Computed values

Within DFT-PBEsol, ZnHgTe2 [P3m1, #156] is found to have a lowest optical phonon frequency at Γ (imaginary shown as negative) of 22.26 1/cm.
Within DFT-PBEsol, SnGe2Si3N8 [Pm, #6] (at 15 gigapascals) is found to have a lowest optical phonon frequency at Γ (imaginary shown as negative) of 44.32 1/cm, an average ε_∞ of 5.174 and a n_∞ (orientational average) of 2.275.
ZnN2H4Se [P2_1, #4] (at the lattice parameters of ZnN2H4Te) was studied in DFT-PBEsol, where its lowest optical phonon frequency at Γ (imaginary shown as negative) equals 59.38 1/cm.
tetragonal perovskite TiBaO3 was studied in PBEsol+U (remark: doubtful), where its lowest optical phonon frequency at Γ (imaginary shown as negative) equals 128.9 1/cm.